DFT results

initially clean TiO₂-terminated tetragonal SrTiO₃(001) slab with 9.9 HF per square nanometre adsorbed, 1.21 nm² cell by r²SCAN+rVV10 (remark: a rebuilt layer, which a real surface needn't reach; from a provisional projection) => mean ICOHP of the intact back bonds to Sr, Ti before the modification (surface O bonded to 1 H of the added atoms) -2.66 eV, mean ICOHP of the intact back bonds to Sr, Ti after the modification (surface O bonded to 1 H of the added atoms) -1.53 eV